Computed values

MgAl6SiAs8 (space group P-421m)
functional: r²SCAN
magnetic moment: 0.00 μB per atom

LaCuMgS3 (space group Cmcm)
functional: r²SCAN
magnetic moment: 0.00 μB per atom

Na4TiTeSe3 (space group P21)
functional: r2SCAN+rVV10
magnetic moment: 0.00 μB per atom

Pt35SnS36 (space group Pmm2)
functional: HSEsol
magnetic moment: 0.00 μB per atom

Ge3Se5F2 (space group C2221)
functional: HSE06+D3
magnetic moment: 0.00 μB per atom

ScTi4C5 (space group I4/m)
functional: r²SCAN
magnetic moment: 0.00 μB per atom

Mg5MnO6 (space group C2/m)
functional: r2SCAN+U
magnetic moment: 0.00 μB per atom

LiB7As2P6 (space group P-42m)
functional: GGA-PBEsol
magnetic moment: 0.00 μB per atom

Hf2NbO2N3 (space group Cmcm)
functional: HSE
magnetic moment: 0.00 μB per atom

LiSrBiMoO6 (space group P21)
functional: r²SCAN
magnetic moment: 0.00 μB per atom

Sc5SbTe5 (space group C2/m)
functional: r2SCAN+rVV10
magnetic moment: 0.00 μB per atom

Cu2W4O11Te2 (space group Cmcm)
functional: r²SCAN
magnetic moment: 0.00 μB per atom

Gd3MgHO5 (space group Cmc21)
functional: r²SCAN
remark: the magnetic order is undecided
magnetic moment: 0.70 μB per atom

MgScZr3CN4 (space group Imm2)
functional: r²SCAN
magnetic moment: 0.00 μB per atom

MgB2C2 (space group Pnnm)
functional: r²SCAN
magnetic moment: 0.00 μB per atom

Ge2Sb4Te3 (space group P-3m1)
functional: r2SCAN+D4
magnetic moment: 0.00 μB per atom

Ba2NiPtO6 (space group P21/m)
functional: r²SCAN
magnetic moment: 0.00 μB per atom

LuZrN2 (space group R-3m)
functional: r²SCAN
magnetic moment: 0.00 μB per atom

NaLaCuH5 (space group Ama2)
functional: r2SCAN+rVV10
magnetic moment: 0.00 μB per atom

Sc2Se3 (space group R-3m)
functional: r2SCAN+rVV10
magnetic moment: 0.00 μB per atom

Pt2CdZn (space group P4/mmm)
functional: r²SCAN
magnetic moment: 0.00 μB per atom

Sc3SbS6 (space group C2/m)
functional: r²SCAN
magnetic moment: 0.00 μB per atom

Sc2Ni12P7 (space group P-6)
functional: r²SCAN
magnetic moment: 0.00 μB per atom

CuSn2Sb3 (space group Cc)
functional: r2SCAN+rVV10
magnetic moment: 0.00 μB per atom